Calculated properties

HSE06 run on HfNb3 [No. 123] finished: calculated band gap = 0.00 eV
r2SCAN run on Mg2ZnTe3 [No. 9] (remark: without LO-TO splitting) finished: top optical phonon = 266 cm-1
r2SCAN run on Cs3Li2I5 [Imm2] finished: static permittivity = 7.1
HSE06 run on Ni2AuCd [No. 123], uniaxial strain ∥ [100]: -0.5% (remark: without LO-TO splitting) finished: top optical phonon = 219 cm-1
PBEsol run on BSiPN4 [No. 146], (10-10) in-plane biaxial strain of +3% finished: lowest optical phonon at the zone centre (negative if imaginary) = 229.2 cm⁻¹, mean electronic relative permittivity = 3.868, long-wavelength refractive index (mean over directions) = 1.967
HSE06 run on AlBAs2 [No. 160], uniaxial strain ∥ [1-100]: -1% finished: volume = 18.0 Å³/atom
PBEsol run on cubic dititanium carbide finished: volume = 13.0 Å³/atom
PBEsol run on InAl2As2Sb [Cm] finished: transverse speed of sound in a polycrystal = 2.569 km/s, elastic Debye temperature = 285.8 K
PET-OMat-S (machine-learned potential) run on MgPtPd2 [No. 123], (001) in-plane biaxial strain of +1% finished: volume = 15.6 Å³/atom
PBEsol run on Ag2Al [No. 63] finished: density of states within about 0.2 eV of the Fermi level = 0.281 states/eV per atom, Drude plasma energy (mean over directions) = 7.439 eV, resistivity times mean free path, ρλ (mean over directions) = 10.16 10⁻¹⁶ Ω m²
PBEsol on HSE06 bands+SOC run on bct elemental silicon [No. 139] (remark: doubtful) finished: hole mobility at 300 K (in the basal plane) = 946.6 cm²/(V s), hole mobility at 300 K (along c) = 516.2 cm²/(V s), hole mobility at 300 K (along the stress) = 516.2 cm²/(V s), hole mobility at 300 K (across the stress, on average) = 946.6 cm²/(V s); vs experiment: Si (diamond cubic, Fd-3m): hole mobility = 0.048 m²/(V s) (298 K); Si (phase not stated): hole mobility = 480 cm²/(V s) (300 K, heavy holes), hole mobility = 500 cm²/(V s) (p-type, doping below 1e15 cm-3, approximate)
r2SCAN run on ordered Mg0.4Zn0.6O [No. 139] finished: mean lattice thermal conductivity at 300 K = 13.83 W/(m K), lattice thermal conductivity across the c axis at 300 K = 15.27 W/(m K), mean lattice thermal conductivity at 300 K with a single isotope of each element = 14.07 W/(m K)